{"formula": "7.6 HCl/nm² adsorbed on hydroxylated monoclinic HfO2(001) with an initial bridging-OH coverage of 7.6 nm⁻²", "case": "1.05 nm² cell", "xc": "r2SCAN+rVV10", "remark": "from a provisional projection", "mean Cl-Hf ICOHP (added Cl bonded to 1 Hf) [eV]": -3.65, "mean Cl-Hf bond order ICOBI (added Cl bonded to 1 Hf)": 0.57}